DFT results

* a-InGaZnO4 at a low density of 4.75 g/cm³, In atom (neighbours O at 2.13, 2.14, 2.17 and 2.33 Å; H at 1.74 Å; nearest metal Zn at 2.87 Å; 1.74 Å from the defect) at interstitial H (charge -1; as H on metal; nearest metals In at 1.7 Å, In at 3.0 Å, Ga at 3.2 Å, In at 3.3 Å and Zn at 3.6 Å): LAK on r²SCAN geometries (remark: such values missed their lab check, which had only other elements; a learned potential made the glass; usually not the lowest form at this charge) quadrupole coupling C_Q of ¹¹⁵In -344 MHz, field-gradient asymmetry η 0.45
* OH-terminated amorphous SiO2 (4.1 OH nm⁻²), C atom (in C4H11O2Si; bonded to 3 H and O) of the adsorbed product of the step O-Si(nPr)(OMe)2* + H2O → O-Si(nPr)(OH)(OMe)* + MeOH (earlier: Si(nPr)(OMe)3 binds at O-H and loses OMe as MeOH), θ = 0.69 nm⁻²: r²SCAN ΔSCF on r²SCAN+rVV10 geometries (remark: its lab check passed, but had no case like this; one small patch, and a learned potential made the glass; the surface is metastable, as it has a lower form; the product may have lower forms) core-level C 1s binding energy (from the vacuum level of the adsorbate-free surface, calibrated to one measured line) 292.07 eV
* loss of one H atom from adsorbed CH2CC to the surface, forming CHCC* and H*, on Si-terminated TaSi2(10-12): rev-vdW-DF2 (remark: not checked against measurements; the surface itself rearranges) reaction energy (each species adsorbed separately) -0.18 eV
* bare (111)-oriented rhodium surface, surface Rh atom (bonded to 9 Rh, and to Si of the adsorbate; level with the adsorbate-free surface's top heavy atom; one of 2 alike) beside reacted SiMe3Cl (split into C2H6Si (on Rh), CH3 (on Rh) and Cl (on Rh)), θ = 1.01 nm⁻²: r²SCAN+rVV10 (remark: other products may be lower) shortest bond length Rh-Rh 2.63 Å, longest bond length Rh-Rh 2.73 Å, bond length Rh-Si (to the adsorbate) 2.91 Å
* HfO2 (space group Pca2_1, No. 29), Ti substitutional on Hf, μ_tot(q = +1) = 1 μB, μ_tot(q = 0) = 0 μB: HSE06 + one-dimensional multiphonon theory (remark: the same atoms are lower as another defect; from an extrapolated curve; near or past the s-wave limit, so it only shows fast capture; such values missed their lab check badly, and real capture can be far faster) direct multiphonon capture cross-section at 300 K (hole capture at charge 0) 1.5e-15 cm², direct multiphonon capture cross-section at 150 K (hole capture at charge 0) 5.9e-16 cm², direct multiphonon capture cross-section at 450 K (hole capture at charge 0) 2.4e-15 cm², direct multiphonon capture coefficient at 300 K (hole capture at charge 0) 9.2e-09 cm³/s, activation energy of the capture cross-section near 300 K (hole capture at charge 0) 0.04 eV
* gaseous WO2(NH2), name: amidodioxotungsten: binary-encounter-Bethe (BEB) theory on Hartree-Fock orbitals with an ωB97M-V threshold (remark: not checked against measurements; Hartree-Fock's electronic state may differ from DFT's) total electron-impact ionization cross section at 10 eV 0.0473 Å², total electron-impact ionization cross section at 12 eV 0.192 Å², total electron-impact ionization cross section at 15 eV 0.801 Å², total electron-impact ionization cross section at 20 eV 2.57 Å², total electron-impact ionization cross section at 30 eV 5.38 Å², total electron-impact ionization cross section at 50 eV 7.95 Å²
* H2O adsorbed on the Ru (0001) facet: rev-vdW-DF2 (remark: this method missed its lab check on binding energies) harmonic free energy of adsorption at 10 Pa (200 °C) 0.44 eV, harmonic free energy of adsorption at 10 Pa (300 °C) 0.65 eV, harmonic free energy of adsorption at 10 Pa (400 °C) 0.85 eV
* bare NiAl (110) substrate, O atom (in OH; bonded to H, and to Al and Ni of the surface; donating an H bond to O) of reacted acetic acid (split into C2H3O (on Al and Ni) and OH (on Al and Ni)), θ = 1.08 nm⁻²: r²SCAN+rVV10 (remark: other products may be lower) bond length O-H 0.96 Å, bond length O-Al (to the surface) 1.80 Å, bond length O-Ni (to the surface) 2.07 Å, hydrogen-bond length from H to its acceptor (donated to O) 2.14 Å, height above the adsorbate-free surface's top heavy atom 1.4 Å
* the aqueous cleavage of the Y-O bond of Y(OH)2(H2O)-OSi(OH)3 (a cluster model of a silicate of Y) by HF2⁻, 3 further explicit waters, etchant at 1 mol/L, a path on which the metal first binds the new group: ωB97M-V/C-PCM//B3LYP-D4 (remark: this method missed its lab check; the metal has fewer neighbors than in many solids, so may react far more easily than its film; the metal may hold too few waters; ωB97M-V's barriers on metals are below measured ones; forms with a further bridge, which can be much lower, were left out) Gibbs energy barrier at 25 °C (largest rise from the reactants or any minimum reached first) 62.6 kJ/mol, log10 of the Eyring rate per bond in s⁻¹ (25 °C, 1 mol/L of etchant) 1.8
* amorphous indium gallium zinc oxide with an atomic ratio of In:Ga:Zn = 1:1:4, O atom (bonded to 1 In and 3 Zn; 3.22 Å from the defect) at an O vacancy (charge +2; the missing O was bonded to 1 In and 3 Zn; nearest metals In at 1.6 Å, Zn at 2.5 Å, Zn at 2.5 Å, Zn at 2.7 Å and Ga at 3.0 Å): LAK on r²SCAN geometries (remark: such values missed their lab check; a learned potential made the glass) quadrupole coupling C_Q of ¹⁷O -2.40 MHz
* amorphous indium gallium zinc oxide with an atomic ratio of In:Ga:Zn = 5:1:3, Zn atom (bonded to 4 O at 1.96 to 2.07 Å), melt-quench model no. 3, without defects: LAK on r²SCAN geometries (remark: such values missed their lab check; a learned potential made the glass) quadrupole coupling C_Q of ⁶⁷Zn 11.8 MHz
* gas-phase dissociative ionization e⁻ + BH2(OSiMe3) → BH2⁺ + OSiMe3 + 2 e⁻: CCSD(T)//ωB97X-D3(BJ) (remark: not checked against measurements) thermochemical threshold energy at 0 K 14.80 eV
* Si2Cl6 on CH3-terminated Si(111), all top-layer Si dangling bonds capped by CH3, coverage 0.87 × 10¹⁴ cm⁻², molecular state: HSE06-D3//r²SCAN+rVV10 (remark: not checked against measurements) adsorption energy (negative if bound) -0.47 eV
* one As atom filling a single Al vacancy 4.3 Å beneath the Al/Rh-terminated (110) facet of RhAl: RPBE on rescaled rev-vdW-DF2 geometries (remark: the same calculation in rev-vdW-DF2 missed its lab check on pure metals) substitution energy (As taken from gaseous AsH3 minus 3/2 H2, Al returned to solid Al) 2.23 eV
* H interstitial in amorphous In-Ga-O (In:Ga = 3:1), avg. over sites: DD-PBE0 (remark: a learned potential made the glass; not checked against measurements) lowest single-hop barrier (charge +1, the proton moves to another O) 0.57 eV
* amorphous In-Ga-Zn oxide (In:Ga:Zn = 5:1:6), O atom (bonded to 2 In and 2 Zn at 1.93 to 2.44 Å), defect-free, quenched sample 3: HSE06 on r²SCAN geometries (remark: such values missed their lab check; a learned potential made the glass) quadrupole coupling C_Q of ¹⁷O 2.63 MHz